compound	symmetry	system	theory	work function Φ [eV]
HfTi3Mn2 (101) surface	P4/mmm, #123	11.4 Å slab	PBEsol	3.9
BaLa2O2 (101) surface	I4/mmm, #139	8.1 Å slab	WC	0.8
Ti4Nb4Ir (110) surface	I4/mmm, #139	13.6 Å slab	HSE06	4.9
Hf3Pd2NiGaAl2 (010) surface	Amm2, #38	12.2 Å slab	HSE06	4.1